Computed values

| Crystal | Case | Theory | Remark | Work function with the adsorbate [eV] |
|---|---|---|---|---|
| adsorbate-free Rh(111) | intact adsorbed TiI4, θ = 1.01 nm⁻² | r²SCAN on r²SCAN+rVV10 geometries | partly dissociated, with a bond stretched by over 18%; at best metastable, as a reacted form is lower | 4.18 |
| adsorbate-free Cu(111) | intact adsorbed PO(OMe)3, θ = 1.14 nm⁻² | r²SCAN on r²SCAN+rVV10 geometries | - | 3.46 |